Calculations on Rb substituting for K in CsKSb3 [Fmmm] (1 in 6) with HSE yield a calculated largest energy gap near the Fermi level of 0.326 eV and a calculated E_LUMO − E_HOMO of 0.326 eV.
With PBEsol+D3, we obtain for a (11-20)-oriented HgSbP surface [No. 156] (5.8 Å film) a calculated min. direct gap of 0.725 eV.
Calculations on LiSnAs [R-3m] with vdW-DF-cx yield a VRH shear modulus G of 28.92 GPa, a Hill-averaged Young's modulus of 71.03 GPa, a C11 of 90.57 GPa, a C12 of 32.50 GPa and a C13 of 24.63 GPa.
With TM, we obtain for the neutral point defect v_Si in V₆WSi [No. 200] (32-atom cell, from the pure elements) (remark: doubtful: it includes the strain energy of another functional's geometry) an E_f of 5.71 eV.
Calculations on Ni3Si [Pm-3m] with AM05 yield an electronic density of states near the Fermi level (within about 0.4 eV) of 0.631 states/eV per atom.
Calculations on the (11-20) surface of Ni3Au2CuSn6 [P-31m] (10.6 Å film) with SCAN+rVV10 yield a work function of 4.55 eV.
With r²SCAN, we obtain for MnFeCo2As2 [Pmc21] a formation energy from the elements of -0.21 eV per atom.
Calculations on a (100)-oriented Mg₈Pd₂Sn₃ surface [No. 65] (8.7 Å film) with optB86b-vdW (remark: doubtful) yield an electronic density of states near the Fermi level (within about 0.2 eV) of 0.372 states/eV per atom.
With r2SCAN+D3(BJ), we obtain for the point defect Cd_Y (site 2 of 2) in YSi₃ [No. 139] (1 in 8) (remark: doubtful) a substitution energy of 3.50 eV.
Calculations on MgZn6Ga2 [Immm] with BEEF-vdW yield an electronic density of states near the Fermi level (within about 0.2 eV) of 0.318 states/eV per atom.
With PET-MAD-S 1.6+D3(BJ) (machine-learned potential), we obtain for ZrTeS4 [C2/m] a formation energy from the elements of -0.96 eV per atom.
Calculations on Sr₆RhGa₂ [No. 157] with HSE yield an electronic density of states near the Fermi level (within about 0.4 eV) of 0.541 states/eV per atom.
Calculations on the neutral point defect V_In (next to 12 Cu, 1 In and 3 Sn) in Cu₈In₃Sn [No. 156] (36-atom cell) with r2SCAN+D3(BJ)-ATM yield an electronic density of states near the Fermi level (within about 0.4 eV) of 0.265 states/eV per atom.
With GGA-PBEsol, we obtain for a (11-20)-oriented KIrS₂ surface [No. 166] (9.3 Å film) a surface energy γ of 0.99 J/m^2.
With HISS+SOC, we obtain for a (11-20)-oriented Ca₂AuO₂Br surface [No. 166] (7.5 Å film) a VBM depth below vacuum of 5.39 eV.
Calculations on the neutral point defect Liᵢ in Na₂NiH₄ [No. 139] (35-atom cell, from the pure elements) with GGA-PBEsol yield an E_f of 1.15 eV.
Calculations on the neutral point defect As_Al (next to 2 As and 2 Sb) in In₄Al₄As₃Sb₅ [No. 42] (32-atom cell, from the pure elements) with vdW-DF3-opt2 (remark: doubtful: it includes the strain energy of another functional's geometry) yield an E_f of 1.72 eV.
With vdW-DF-cx, we obtain for the (100) surface of CaNi2Cu4 [I4/mmm] (9.3 Å film) a calculated band gap of 0.00 eV.
With r²SCAN, we obtain for the point defect Hf_Zr in MgZr₃N [No. 221] (1 in 24) a substitution energy of 0.17 eV.
With N12, we obtain for a (001)-oriented NbVSi surface [No. 62] (11.8 Å film) a work function of 3.93 eV.
With HSE, we obtain for Ce substituting for Ba in Ba2CuO3 [Immm] (1 in 10) (remark: doubtful: it includes the strain energy of another functional's geometry) a substitution energy of -3.35 eV.
With TM, we obtain for LiSn₇Se₈ [No. 69] (close pair) (remark: doubtful: it includes the strain energy of another functional's geometry) a pair association energy (negative favors association) of 0.243 eV.
With r2SCAN+SOC, we obtain for a (0001)-oriented Pd₃AuBi₂Sb₆ surface [No. 148] (3.7 Å film) a work function of 4.23 eV.
Calculations on a free-standing 2D crystal of CdPSe₂S with GGA-PBEsol yield a VBM depth below vacuum of 5.70 eV.